DFT results

| Compound | Space group | System | lab value | Theory | Calculated band gap [eV] |
|---|---|---|---|---|---|
| Mg2Y | I41/amd | (001) surface, 20.6 Å film | - | DFT-HSE06 | 0.00 |
| MgHg2Zn2Te5 | I-4m2 | (100) face, 6.7 Å thick film | - | DFT-HSE06 | 1.66 |
| GeO2 | Pnma | (001) surface, 12.2 Å film | bulk GeO2 (rutile, P42/mnm): band gap = 4.68 eV | DFT-HSE06 | 2.25 |
| CuInTe2 | I-42d | - | band gap = 0.95 eV (chalcopyrite, 298 K) | HSE12 | 1.31 |